Calculated properties

Formula, Symmetry, Case, measured, Method, Result
wurtzite-stannite copper zinc germanium sulfide, Pmn2₁, -, -, r2SCAN, binding energy of a hydrogen-like donor 28.4 meV; orbital radius of a hydrogen-like donor 25.8 Å; static permittivity that screens a point charge 9.8
(110) LiAcN surface, P4/nmm, -, -, RPBE, adsorption energy of C by RPBE 2.84 eV
Au₈Sc₇NbS₁₆, C2/m, -, -, r²SCANh, density 5.74 g/cm³; energy above competing phases 54 meV/atom
PbGe₂As₃, C2/m, -, -, optB86b-vdW, net magnetic moment 0.00 μB per atom
(201) Mn₂Ga₂Sn surface, C2/m, -, -, r2SCAN, surface energy 0.82 J/m²
(011̄2) Cr₅Si surface, P3̄m1, -, -, r2SCAN, work function 4.79 eV
AgHgBr₃, P2₁/m, -, -, r²SCAN+D4, formation energy -0.47 eV per atom
orthorhombic magnesium silicon nitride, -, -, "density 3.12 g/cm³ (X-ray density, X-ray powder diffraction)", r2SCAN, density 3.16 g/cm³; energy above competing phases -216 meV/atom; cohesive energy 5.36 eV/atom
Mg8ZnN6, P63/mcm, -, -, r2SCAN, net magnetic moment 0.00 μB per atom
YAlSe₃, P2₁/c, -, -, r2SCAN, formation energy -1.55 eV per atom
calcite-type manganese carbonate, -, -, -, HSE06, computed band gap 5.47 eV
CuGeAsS, I212121, (102) surface, -, r2SCAN, surface energy 0.53 J/m²